HSE06 on r²SCAN geometries run on low-density amorphous InGaZnO4 (4.75 g/cm³), Zn atom (bonded to 4 O; 3.09 Å from the defect) at interstitial H (charge -1; as a hydroxyl; nearest metals Ga at 2.4 Å, In at 2.5 Å, Zn at 2.7 Å, In at 2.9 Å and In at 3.0 Å) (remark: such values missed their lab check; a learned potential made the glass; metals trap two of the electrons, and in HSE06 such forms are almost never as stable as charge +1) finished: quadrupole coupling C_Q of ⁶⁷Zn = 31.0 MHz